{"compound": "Al2O3", "space_group": "Pbcn", "system": "Au substituting for Al, 1 in 16", "method": "DFT-HSE06", "unit-cell parameter a [angstrom]": 7.065, "b lattice parameter [angstrom]": 4.845, "c-axis lattice parameter [angstrom]": 4.984, "mean dopant-site bond length (CN = 6) [angstrom]": 2.128, "lattice volume change on a per-atom basis [%]": 3.104}